- single argon atom on a perfect, unsupported hexagonal SiO₂ double layer, saddle-point configuration for penetration: r2SCAN+rVV10 wavenumber of the guest's highest vibration in the harmonic approximation (sheet immobilised) 246 cm⁻¹, 2nd highest harmonic wavenumber of the guest with the sheet frozen 244 cm⁻¹
- one He atom on free-standing graphene with a divacancy, saddle-point configuration for penetration: r2SCAN+rVV10 wavenumber of the guest's highest vibration in the harmonic approximation (sheet immobilised) 1322 cm⁻¹, 2nd highest harmonic wavenumber of the guest with the sheet frozen 575 cm⁻¹, imaginary wavenumber of the unstable mode along the path with the membrane kept stationary 614 cm⁻¹
- individual Cl atom on a suspended, defect-free single-layer h-BN membrane, in its as-landed position: r2SCAN+rVV10 (remark: within the noise) 2nd highest harmonic wavenumber of the guest with the sheet frozen 61 cm⁻¹, wavenumber of the guest's 3rd highest vibration in the harmonic approximation (sheet immobilized) 45 cm⁻¹
- single H atom on free-standing single-layer 1H-WS₂ with a monovacancy in the upper S plane, saddle-point configuration for penetration: r2SCAN+rVV10 wavenumber of the guest's highest vibration in the harmonic approximation (sheet immobilised) 1609 cm⁻¹, 2nd highest harmonic wavenumber of the guest with the sheet frozen 1113 cm⁻¹, harmonic wavenumber of the guest with the sheet held still (3rd highest mode, negative if imaginary) -652 cm-1
- single B atom on a freestanding h-BN monolayer with one N vacancy, the relaxed defect's two sides differ, and one is called the upper, where it lands from above: r2SCAN+rVV10 wavenumber of the guest's highest vibration in the harmonic approximation (sheet immobilised) 1000 cm⁻¹, 2nd highest harmonic wavenumber of the guest with the sheet frozen 1000 cm⁻¹, wavenumber of the guest's 3rd highest vibration in the harmonic approximation (sheet immobilized) 494 cm⁻¹
- one Ar atom on free-standing pristine monolayer 1H-MoSe2, at the transition state for passing through: r2SCAN+rVV10 wavenumber of the guest's highest vibration in the harmonic approximation (sheet immobilised) 430 cm⁻¹, 2nd highest harmonic wavenumber of the guest with the sheet frozen 428 cm⁻¹, real wavenumber along the path with the sheet held still 234 cm-1
- one He atom on free-standing monolayer h-BN with a six-atom hole (one ring) whose 6 rim atoms each carry one H, saddle-point configuration for penetration: r2SCAN+rVV10 wavenumber of the guest's highest vibration in the harmonic approximation (sheet immobilised) 394 cm⁻¹, 2nd highest harmonic wavenumber of the guest with the sheet frozen 377 cm⁻¹, imaginary wavenumber of the unstable mode along the path with the membrane kept stationary 215 cm⁻¹
- one N atom on unsupported pristine single-layer graphene, in its as-landed position: r2SCAN+rVV10 wavenumber of the guest's highest vibration in the harmonic approximation (sheet immobilised) 756 cm⁻¹, 2nd highest harmonic wavenumber of the guest with the sheet frozen 545 cm⁻¹, wavenumber of the guest's 3rd highest vibration in the harmonic approximation (sheet immobilized) 387 cm⁻¹